{"formula": "orthorhombic NiTaB (210) surface", "sg": "No. 62", "case": "non-spin-polarized", "xc": "DFT-r2SCAN", "electron work function [eV]": 4.6}